Calculations on alpha-boron oxide (space group P3_121) (ion: H, by: interstitial, directions: 3) with a search for hops corrected in HSE06 (with a learned potential, which alone relaxed some or all structures) (remark: here with no correction for the supercell's size) yield a migration barrier for interstitial H in all three directions, by HSE06 of 0.57 eV.

Calculations on SiC2 (space group P41212) with DFT-HSE06 yield a computed least direct gap of 3.23 eV, a density of 3.16 g/cm³ and an energy above competing phases of 409 meV/atom.

With DFT-HSE06, we obtain for MgMoS4 (space group P-42m) a computed least direct gap of 1.77 eV.

Calculations on TaSe3 (space group P21/m) with r2SCAN+rVV10 yield a bulk modulus of 49 GPa.